| crystal | space group | system | method | remark | result |
|---|---|---|---|---|---|
| 2H-MoSe2 (P63/mmc) with a substitutional Sb_Se density of 3.2×10²⁰ cm⁻³ (1% of the Se sublattice) | - | neutral dopants periodically arranged in the layered bulk, cell fixed to the undoped r2SCAN+rVV10 one, spin-orbit interaction omitted | r2SCAN on r2SCAN+rVV10 geometries | not checked against measurements | undoped-host energy of the conduction valley 0.25 of the way from K toward H, measured from the CBM 0.179 eV; change in the conduction valley energy at 0.25 of the K→H path relative to the band edge due to doping 0.007 eV; depth of the K hole valley below the top of the valence band in the undoped host 0.323 eV; doping-induced change in the K valence valley depth beneath the valence band top -0.069 eV |
| (111)-oriented bixbyite Y2O3 fluorinated to 3.1 bridging F per nm² and then covered with 4.1 adsorbed HF per nm² | - | reaction HF(g) → HF(surface, split or whole), 1.94 nm² surface cell | RPBE//r2SCAN+rVV10 | not checked against measurements; a rebuilt layer, which a real surface needn't reach | integral reaction energy at this coverage, averaged from zero coverage -1.57 eV; mean differential reaction energy over the coverage step from 3.1 per nm² to this coverage -1.35 eV |
| RuTi | Pm-3m | vacancy-mediated Ta diffusion, Ta substituting for Ru together with an Ru vacancy as the initial state, whose lowest-energy solute-vacancy complex places Ta on an Ti site | PBEsol on r2SCAN geometries | not checked against measurements; the host rearranges differently round the pair and the lone vacancy | vacancy–solute binding energy, positive for attraction -0.45 eV |
| theta-Al2O3 | C2/m | Si on Al's site, on the Al site with 4 O neighbours at a mean 1.77 Å, net spin 0 μB at charge +1 and 1 μB at charge 0 | DD-r2SCAN | one charge is never the lowest (negative U); from an extrapolated curve; such barriers missed their lab check, and real ones can be far lower | classical electron capture barrier at charge +1 from the configuration coordinate diagram 0.23 eV; Marcus barrier for electron capture in charge state +1 0.24 eV; Marcus activation energy for hole capture by the defect in charge state 0 2.03 eV |
| PF2O(ads) → PFO(ads) + F(ads) on the Co(0001) surface | - | - | RPBE//rev-vdW-DF2 | not checked against measurements | ΔE_rxn (species adsorbed separately) 0.38 eV |
| cubic BN | - | Vac_N-mediated C_N diffusion, path: the lowest for long-range travel, charge 0 | HSE | not checked against measurements | migration energy barrier 7.38 eV; migration volume (positive if pressure raises the barrier) 4.1 Å³; strain derivative of the migration barrier for biaxial strain in the (001) plane (tensile positive), minimum over orientations -345 meV/%; biaxial strain sensitivity of the activation energy for migration, (001) plane, tension positive, signed maximum over orientations 178 meV/%; lower limit over orientations of the slope of hopping barrier versus tensile strain, uniaxial loading along [110] -233 meV/%; highest change in migration barrier per unit tensile strain over all orientations, uniaxial stress along [110] 175 meV/% |
| silver (100) surface, bare before adsorption, with 0.8 × 10¹⁴ O atoms/cm² adsorbed | - | removal of one surface atom as Ag(g), 1.33 nm² surface cell | RPBE//r2SCAN+rVV10 | not checked against measurements; an upper bound | energy required for removal at the least strongly held site found, any ligands being taken from the surface 2.36 eV |
| Mn solute occupying a host-atom site in the Σ5 (310)/[001] symmetric tilt GB of fcc Cu | - | 0.20 nm² of boundary per Mn atom, tensile test along the boundary normal at T = 0 K, in-plane lattice constants held fixed, 40-site bicrystal, shortest in-plane dimension 3.6 Å, boundary separation 12 Å, zero strain at the length of the solute-free bicrystal | r²SCAN | not fully relaxed | largest void radius r_void to the nearest atomic center at ε = 21% 2.9 Å; maximum relative lateral slip of neighbor atoms at 21% strain 1.2 Å |
| gallium zinc oxide (amorphous, 5 Ga per 1 Zn) | - | Ga atom (bonded to 4 O; 3.02 Å from the defect) at interstitial H (charge -1; as a hydroxyl; nearest metals Ga at 2.4 Å, Ga at 2.5 Å, Zn at 2.8 Å, Ga at 2.9 Å and Ga at 3.0 Å) | LAK on r2SCAN geometries | such values missed their lab check; a learned potential made the glass; metals trap two of the electrons; includes a lasting rearrangement of the glass | ⁷¹Ga C_Q 15.0 MHz |
| beta-Ga2O3 | - | Ti_Ga defect, charge 0, spin 1/2, on the Ga site with 6 O at a mean 2.00 Å, about Cs symmetry, nucleus: Ga with 6 O at 1.93 to 2.07 Å, 3.07 Å from the atom with the most spin, mean of 2 alike | DD-PBE0 on HSE06 geometries | the isotropic part lacks core polarization | ⁶⁹Ga isotropic hyperfine coupling 120 MHz; Ga-69 dipolar hyperfine constant A_dip (A∥ = A_iso + 2A_dip) 1.34 MHz |
| zincite (ZnO) | - | Pt_Zn defect, q = 0, 2 unpaired spins, Pt displaced off-site, averaged over directions | PBEsol (partly with r2SCAN force constants) + T-matrix and Boltzmann transport | the same calculation in r2SCAN missed its lab check; leaves out scattering by the defect's spin or reorientation; sensitive to a small gap between the defect's levels | lattice thermal conductivity at 300 K for a defect concentration of 1 × 10¹⁷ cm⁻³ 46.3 W m⁻¹ K⁻¹; lattice thermal conductivity κL (300 K, 1e18 defects/cm³) 45.4 W m⁻¹ K⁻¹; 300 K lattice thermal conductivity at a defect density of 1E19 cm-3 39.2 W m⁻¹ K⁻¹; lattice contribution to the thermal conductivity at 300 K with 1 × 10²⁰ defects per cm³ 21.4 W m⁻¹ K⁻¹; κph (T = 300 K, n_def = 1 × 10²¹ cm⁻³) 6.50 W m⁻¹ K⁻¹ |
| CH adsorbate on RhSi(011) in the MnP structure type (axis setting b < a < c), Si-terminated and precovered with 12.6 Si atoms per nm² | - | surface cell area 1.58 nm² | optB88-vdW//rev-vdW-DF2 | the same calculation in rev-vdW-DF2 missed its lab check on clean surfaces; the search may have missed a lower arrangement of the layer | formation energy w.r.t. CH4(g) + H2(g) 0.10 eV; adsorption energy penalty vs. the clean surface (positive = weaker binding) -1.93 eV |
| amorphous InGaZnO_x (In/Ga/Zn molar ratio 1/4/1) | - | O atom (bonded to 3 Ga; 3.69 Å from the defect) at an O vacancy holding two H (charge +2; as one H on metal and a hydroxyl; the missing O was bonded to 3 Ga and 1 Zn; nearest metals Ga at 1.8 Å, Ga at 2.0 Å, Ga at 2.4 Å, Zn at 2.7 Å and Ga at 3.5 Å) | LAK on r2SCAN geometries | such values missed their lab check; a learned potential made the glass | C_Q (e²qQ/h) of ¹⁷O 5.05 MHz |
| the reaction CHCHCCHC* → CHCHCCH* + C* on Al-terminated NiAl(100) | - | - | harmonic transition-state theory on optB88-vdW//rev-vdW-DF2 | the same calculation in rev-vdW-DF2 missed its lab check on barriers | log10 k_fwd (s⁻¹) at 200 °C 0.6; log10 k_fwd (s⁻¹) at 300 °C 2.7; log10 k_fwd (s⁻¹) at 400 °C 4.2; log10 of the reverse rate coefficient in s⁻¹ per surface site at 300 °C, for unit coverages of the reacting species -2.1 |
| AlCl on Al/Rh-terminated RhAl(110) with 5.9 preadsorbed Cl atoms/nm² | - | surface cell area 1.01 nm² | rev-vdW-DF2 | an adsorbed state may be short-lived | shortest adsorbate-to-substrate Al–Rh bond distance 2.42 Å; minimum Al-Al bond length between adsorbate and surface 2.86 Å; Al–Cl bond distance in the adsorbate 2.09 Å |
| bixbyite Sc2O3 | - | Ag_i defect | DD-RSH-CAM | the guest may have taken a host atom's site | nearest-neighbour distance dNN of Ag (neighbour: O), charge -1 2.21 Å |
| the reaction Ir(EtCp)(cod)* + O* → Ir(cyclo[C(CHCH3)CHCHCHCH])(cod)* + OH* on Ir(211) precovered with 7.7 O per nm² | - | 1.82 nm² cell, cod: 1,5-cyclooctadiene | harmonic transition-state theory on rev-vdW-DF2 | this method missed its lab check on clean surfaces' barriers; may be too fast, as any rise to the separated fragments isn't counted | log10 of the forward rate constant in s⁻¹ at 200 °C, per site at unit coverages 6.0; log10 of the forward rate constant in s⁻¹ at 300 °C, per site at unit coverages 7.3; log10 of the forward rate constant in s⁻¹ at 400 °C, per site at unit coverages 8.2 |
| single Pb atom on free-standing ML 1H-WS2 with an in-plane S divacancy, both vacancies in the top face at adjacent sites | - | - | HSE06+rVV10 on r2SCAN+rVV10 geometries | not checked against measurements; assumes that the spin changes freely | penetration barrier from above, relative to the landing site 7.04 eV; permeation barrier through the sheet from the lower side, relative to the adsorption site where the atom lands 5.14 eV |
| SrF2(111) slab | - | reaction Sr* + 2 F* + CH3COOH(g) → Sr vacancy + SrF(CH3COO)(g) + HF(g) at a top Sr atom (originally bonded to 7 F), 1.29 nm² surface cell | r2SCAN+rVV10 | this method missed its lab check on which materials etch | overall reaction energy per atom removed 6.41 eV |
| SiO2/4H-SiC structure (polar faces) after nitridation | - | Al on Si's site with added H (charge 0; 1.5 Å into the 4H-SiC from the interface at the Si face (0001) of 4H-SiC; nearest its centre are C at 0.9 Å, H at 2.0 Å and Al at 2.0 Å) in a stack | PBEsol on HSE06 geometries | atoms' shifts narrowly missed their lab check; one small model of the interface | initial-state shift in the 1s binding energy of one oxygen atom caused by the defect centered 3.4 Å away -0.01 eV; initial-state shift in the 1s binding energy of one nitrogen atom caused by the defect centered 3.5 Å away -0.10 eV; defect-induced Si 2p core-level binding energy shift (initial-state approximation, mean of 2 atoms at 3.5 Å from the defect centre) -0.08 eV; initial-state shift in the 1s binding energy of one carbon atom caused by the defect centered 3.6 Å away -0.08 eV; initial-state shift in the 2p binding energy of one silicon atom caused by the defect centered 3.7 Å away -0.11 eV; defect-induced Si 2p core-level binding energy shift (initial-state approximation, mean of 2 atoms at 4.6 Å from the defect centre) -0.02 eV |
| w-AlN | - | Ti_Al-H_i pair, charge -1, spin 1/2, about Cs symmetry, nucleus: Al with 4 N at 1.83 to 1.91 Å, 3.17 Å from the atom with the most spin, mean of 2 alike | r2SCAN on HSE06 geometries | the sign means little, as η is near 1 | ²⁷Al quadrupolar coupling constant 3.27 MHz |
| fluorinated m-HfO2(-111) slab with 18.3 F atoms per nm² of surface | - | P atom (bonded to 3 H, and to Hf of the surface) of intact adsorbed PH3, surface concentration Γ = 0.76 nm⁻² | r2SCAN ΔSCF on r2SCAN+rVV10 geometries | its lab check passed, but had no case like this; the surface is metastable, as it has a lower form; a bond of the surface opens | binding energy Eb of the phosphorus 2p3/2 level with respect to the vacuum level of the surface without adsorbates (calibrated to one measured line) 137.48 eV |
| amorphous InGaZnO_x (In/Ga/Zn molar ratio 5/1/6) | - | In atom (bonded to 6 O at 2.12 to 2.30 Å), pristine structure from quench run 5 | r2SCAN with semicore states | such values missed their lab check, which had only other elements; a learned potential made the glass | ¹¹⁵In quadrupole coupling C_Q (eQV_zz/h) 135 MHz |
| one Nb atom on substrate-free monolayer 1H-WSe2 with an isolated O_Se point defect in the top Se sublayer | - | - | HSE06+rVV10 on r2SCAN+rVV10 geometries | not checked against measurements; the highest hop lies on one face, not in the crossing; assumes that the spin changes freely; at its deepest site the atom has taken the place of one W, which it pushed off; a lower state that displaces an atom of the sheet isn't counted | permeation barrier across the sheet, referenced to the lowest-energy site 2.02 eV |